Simulation summary

Within r2SCAN, an indium–oxygen divacancy (V(In)–V(O)) in InGaZnO4 (P2/m) (row-ordered Ga/Zn, charge state -1, at the O site (1 Zn at 1.98 Å, 3 In at 2.15–2.17 Å) and the In site (6 O at 2.15–2.21 Å)) (remark: such values missed their lab check) is found to have an O 1s binding energy shift relative to defect-free bulk in the initial-state approximation (single atom 2.4 Å from the defect centre) of -0.88 eV, an O 1s binding energy shift relative to defect-free bulk in the initial-state approximation (single atom 2.5 Å from the defect centre) of -0.85 eV, an initial-state EB(defective) − EB(pristine) for O 1s, averaged over 2 atoms 2.8 Å from the defect center of -1.25 eV, an O 1s binding energy shift relative to defect-free bulk in the initial-state approximation (single atom 2.9 Å from the defect centre) of -0.11 eV, an O 1s binding energy shift relative to defect-free bulk in the initial-state approximation (single atom 3.1 Å from the defect centre) of 0.36 eV and an O 1s binding energy shift relative to defect-free bulk in the initial-state approximation (single atom 3.5 Å from the defect centre) of -1.54 eV.
F on O's site in amorphous In-Ga-Zn oxide (In:Ga:Zn = 2:1:2) (at an O site originally bonded to Zn at 1.88 Å, Ga at 2.07 Å, In at 2.16 Å, In at 2.34 Å) was studied in HSE06 (remark: a learned potential made the glass; not checked against measurements; one site in one model), where its energy of reaction of ½F2 with the oxygen vacancy of charge 0 to give a filled site of charge +1 (Fermi level at the bottom of the conduction band, negative if energetically favourable) equals -4.72 eV and its energy of reaction of ½F2 with the oxygen vacancy of charge +2 to give a filled site of charge +1 (Fermi level at the bottom of the conduction band, negative if energetically favourable) equals -4.05 eV.
Within r2SCAN ΔSCF on r2SCAN+rVV10 geometries, a surface Ru atom (bonded to 6 Al and 4 Ru, and to Cl of the adsorbate; level with the adsorbate-free surface's top heavy atom; one of 3 alike) beside reacted WCl5 (split into Cl3W (on Al and Ru) and 2 × Cl (on Al and Ru)) on clean RuAl(110) surface (adsorbed at a surface density of 1.00 × 10¹⁴ per cm²) (remark: its lab check passed, but had no case like this; its calibration, in a metal, may not carry over; other products may be lower) is found to have a Ru 3d5/2 core-level binding energy relative to EF (calibrated against one experimental peak) of 278.64 eV.
Within HISS, an oxygen vacancy in HfO2 (Pca2_1) (O site surrounded by 4 Hf atoms averaging 2.18 Å away, m_tot(q = -1) = 1 μB, m_tot(q = -2) = 0 μB) (remark: such values missed their lab check) is found to have a Franck-Condon photoionization energy for electron release from charge -2 of 1.54 eV and a vertical photoluminescence energy for hole capture at charge -2 of 5.43 eV.
The nitrogen-hydrogen pair (N(C)–H(i)) in 4H-SiC (P6_3mc) (k configuration on the C sublattice, M(q = +1) = 1 μ_B, M(q = 0) = 0 μ_B) was studied in HSE06 (remark: one charge is never the lowest (negative U); such barriers missed their lab check, and real ones can be far lower), where its electron capture barrier Eb (classical, CCD, initial charge state q = +1) equals 1.23 eV, its Marcus barrier for electron capture in charge state +1 equals 1.16 eV, its classical barrier to hole trapping by the defect in charge state 0, from configuration-coordinate curves equals 0.02 eV and its nonradiative hole capture barrier in the Marcus approximation, charge state 0 before capture equals 0.03 eV.
Within one-shot HSE06 on r2SCAN+rVV10 orbitals and geometries, a substrate-free ZrO2 film 5 cation layers thick, cut parallel to the (011) plane of the antipolar Pbca crystal (Miller indices referred to a 10.1 × 5.3 × 5.1 Å cell, clean surface) (remark: not checked against measurements; the k-mesh can miss a band edge) is found to have an ionisation potential averaged over the two faces of 7.14 eV, an electron affinity E_vac − EC (avg. of both sides) of 1.91 eV and a calculated E_gap (counting any surface states) of 5.2 eV.
An O atom (bonded to 4 In; 2.48 Å from the defect) at an O vacancy (charge +2; the missing O was bonded to 4 In; nearest metals In at 2.0 Å, In at 2.4 Å, In at 2.5 Å, In at 2.7 Å and In at 3.2 Å) in amorphous In2O3 was studied in LAK on r2SCAN geometries (remark: such values missed their lab check; a learned potential made the glass; includes a lasting rearrangement of the glass; the sign means little, as η is near 1), where its C_Q(¹⁷O) equals 1.10 MHz.
wurtzite GaN with titanium substituted on 12.5% of cation sites and a compensating cation-vacancy concentration of 4.17% of cation sites (σ = 0, Ga40Ti6N48 SQS (one configuration), homogeneous P reversal, wurtzite → h-BN-like → inverted wurtzite) was studied in HSE06 on r2SCAN+rVV10 geometries (remark: not checked against measurements), where its ΔEsw (switching barrier) equals 343.5 meV per formula unit.
Within transition-state theory on r2SCAN+rVV10, the reaction Mo(PhEt)2 → C16H19Mo* + H* (by C-H scission; Mo(PhEt)2 = bis(ethylbenzene)molybdenum) at a full inhibitor layer of butanethiol (bound by BuSH → C4H9S* + ½ H2; 5.9 per nm²), less one molecule per cell, on clean (110) surface of molybdenum (1.54 nm² supercell, gas pressure 10 Pa) (remark: not checked against measurements; an unconfirmed saddle; with estimated vibrations) is found to have an Arrhenius activation energy of the reaction from the adsorbed state at 250 °C of 1.49 eV, a log10 A (s⁻¹), reaction from the adsorbed state, 250 °C of 12.5, a lg(k/s⁻¹) for the reaction starting from the adsorbed state, 250 °C of -1.9 and a log10(k_rev/s⁻¹) at 250 °C of 5.8.
Within PBE0-D3(BJ)//ωB97X-D3(BJ), the gas-phase dissociative electron attachment e⁻ + XeF2 → XeF + F⁻ (remark: not checked against measurements) is found to have a 0 K thermochemical threshold energy of -1.03 eV.
a single Cu adatom on Ru(0001) with Zr in a quarter of its top layer was studied in PBEsol (remark: the same calculation in r2SCAN+rVV10 missed its lab check on metal adatoms; the added element's arrangement is assumed), where its E_ads (vs. isolated atom, negative = bound) equals -3.955 eV.
The magnesium-tin pair (Mg(Si)–Sn(Si)) in α-quartz SiO2 (P3_221) (total magnetization (μB): 0 for q = 0, 1 for q = -1) was studied in HISS (remark: it has rearranged away from the named sites; a lower electronic state was found; one vibration describes it poorly; the carrier changes its orbital on the way; such barriers missed their lab check, and real ones can be far lower), where its Marcus barrier for electron capture in charge state 0 equals 0.02 eV, its classical barrier to hole trapping by the defect in charge state -1, from configuration-coordinate curves equals 0.11 eV and its nonradiative hole capture barrier in the Marcus approximation, charge state -1 before capture equals 0.01 eV.
Within transition-state theory on r2SCAN+rVV10, the reaction O-H* + Hf(MeCp)2Me2 → O-Hf(MeCp)Me2* + MeCpH (Hf(MeCp)2Me2 = dimethylbis(methylcyclopentadienyl)hafnium) on a-Al2O3 with a surface OH coverage of 7.2 per nm² (2.22 nm² supercell, gas pressure 10 Pa) (remark: this method missed its lab check on sticking probabilities; includes a surface proton's move; one patch of a glass that a learned potential made; the slab has a lower form; with estimated vibrations) is found to have a log10(r_net / s⁻¹) per site at 150 °C, competing reactions neglected of -0.9, a log10(r_net / s⁻¹) per site at 250 °C, competing reactions neglected of -1.3, a log10(r_net / s⁻¹) per site at 350 °C, competing reactions neglected of -1.6 and a log10(r_net / s⁻¹) per site at 450 °C, competing reactions neglected of -1.8.
Within r2SCAN, substoichiometric polar Pca2_1 Hf0.25Zr0.75O2 with uncompensated oxygen vacancies occupying 4.69% of the O sublattice (σ = 0, Zr24Hf8O61 SQS (one configuration), monodomain, direction 1 = longest axis, direction 3 = +P defined from the fluorite structure) (remark: not checked against measurements) is found to have a stiffness tensor element c11 of 356 GPa, a stiffness tensor element c22 of 369 GPa, a stiffness tensor element c33 of 333 GPa, a stiffness tensor element c23 of 116 GPa, a stiffness tensor element c13 of 104 GPa and a stiffness tensor element c12 of 142 GPa.
Within r2SCAN ΔSCF on HSE06 geometries, a Si atom (bonded to 4 O at 1.59 to 1.62 Å; 6.0 Å into the amorphous SiO2 from the interface) in a stack of Y2O3 on SiO2 (both amorphous) (remark: atoms' shifts narrowly missed their lab check; one small model of the interface; the frozen core made Si's shifts 12% too large in test molecules) is found to have a silicon 2p binding energy minus its average over the interior of the amorphous SiO2 layer of 0.15 eV.
the formation of the TeO⁺/Cl⁻ ion pair in electron collisions with free TeOCl molecules was studied in r2SCAN-D4//ωB97X-D3(BJ) (remark: not checked against measurements), where its 0 K thermochemical threshold energy equals 8.51 eV.
gaseous WO2I (name: iododioxotungsten) was studied in B2GP-PLYP-D3(BJ)//ωB97X-D3(BJ) (remark: not checked against measurements), where its vertical ionization energy equals 9.27 eV, its IP_ad equals 8.84 eV and its adiabatic electron affinity (AEA) equals 2.40 eV.
the gas-phase silylation Ni(tmeda)Cl2 + Si2H6 → Ni(tmeda)(SiH3)Cl + SiH3Cl (tmeda: tetramethylethylenediamine) was studied in transition-state theory with Eckart tunneling on PBE0-D3(BJ)//ωB97X-D3(BJ) (remark: not checked against measurements; needs a change of spin, so may be far slower), where its singlet-channel log₁₀[k∞(100 °C)/(cm³ molecule⁻¹ s⁻¹)] equals -32.0, its singlet-channel log₁₀[k∞(200 °C)/(cm³ molecule⁻¹ s⁻¹)] equals -28.6, its singlet-channel log₁₀[k∞(300 °C)/(cm³ molecule⁻¹ s⁻¹)] equals -26.3 and its singlet-channel log₁₀[k∞(400 °C)/(cm³ molecule⁻¹ s⁻¹)] equals -24.7.
Within HSE06, Y on Zr's site in a stack of monoclinic ZrO2(010) between TiN(001) electrodes with 5.5 more O per nm² (2.9 Å from the electrode's outer plane at interface 1, at a site bonded to 7 O, 9.2×10¹³ per cm²) (remark: one site in one model) is found to have an electron transfer to the electrode from the defect (QTAIM/Bader), number of electrons of -0.41 and a Bader charge of the Y atom of 2.27 e.
Within PBEsol ΔSCF on r2SCAN+rVV10 geometries, an F atom (in F3Si; bonded to Si, and to Al of the surface) of reacted SiF4 (split into F3Si (on Al and N) and F (on Al)) on clean AlN(10-10) surface (adsorbed at a surface density of 1.08 × 10¹⁴ per cm²) (remark: its lab check passed, but had no case like this; other products may be lower) is found to have a binding energy Eb of the fluorine 1s level with respect to the vacuum level of the surface without adsorbates (calibrated to one measured line) of 692.84 eV.
Randomly placed Ta vacancies in TaN (Fm-3m) (5.8 per 100 lattice sites, or 12% of the Ta sites, atoms at rest, averaged over directions) was studied in LDA + Kubo-Greenwood on PBEsol geometries (remark: not checked against measurements; the perfect host distorts too; part may come from the host's own distortion), where its electrical resistivity in the T → 0 limit equals 98.2 μΩ cm and its ρ_res/c (c = defect concentration) equals 17 μΩ cm per % of sites.
A hafnium substitutional on boron in cubic BP (charge state +1, off-center Hf, free-carrier scattering neglected) was studied in HSE06 (partly with r2SCAN force constants) + T-matrix and Boltzmann transport (remark: the same calculation in r2SCAN missed its lab check on dopants that give free carriers; from a small supercell, whose images affect the defect strongly), where its 300 K lattice thermal conductivity at a defect density of 1E17 cm-3 equals 525 W/m-K, its lattice thermal conductivity at 300 K for a defect concentration of 1 × 10¹⁸ cm⁻³ equals 471 W/m-K, its κph (T = 300 K, n_def = 1 × 10¹⁹ cm⁻³) equals 302 W/m-K and its κL at 300 K with 1 × 10²⁰ defects/cm³ equals 103 W/m-K.
Within r2SCAN, zinc-blende SiC (3C, F-43m) with 6.25% Ga substitution on the C sublattice (3.0×10²¹ dopants/cm³) (periodic neutral impurities, r2SCAN lattice of the undoped host, spin-orbit coupling neglected) (remark: not checked against measurements; its carriers are neither clearly free nor bound; the valence band edge is ill-defined) is found to have a calculated mean energy of the Ga p level in the gap (above the valence band edge) of 0.87 eV, a calculated bottom of the Ga p level in the gap (above the valence band edge) of 0.46 eV, a calculated top of the Ga p level in the gap (above the valence band edge) of 1.29 eV, an occupancy of the Ga p level in the band gap of 85 % and a share on Ga of the Ga p level in the gap of 31 %.
a layer of N,N'-dimethylacetamidinate adsorbed on Co(0001) (1.33 nm² cell, Me-amd: N,N'-dimethylacetamidinate) was studied in RPBE//rev-vdW-DF2 (remark: not checked against measurements), where its average formation energy per adsorbate at a coverage of 0.8 nm⁻², relative to gas-phase CH4, NH3 and H2 equals 5.39 eV, its average formation energy per adsorbate at a coverage of 1.5 nm⁻², relative to gas-phase CH4, NH3 and H2 equals 5.55 eV, its average formation energy per adsorbate at a coverage of 2.3 nm⁻², relative to gas-phase CH4, NH3 and H2 equals 5.69 eV, its average formation energy per adsorbate at a coverage of 3.0 nm⁻², relative to gas-phase CH4, NH3 and H2 equals 5.71 eV and its average formation energy per adsorbate at a coverage of 3.8 nm⁻², relative to gas-phase CH4, NH3 and H2 equals 6.22 eV.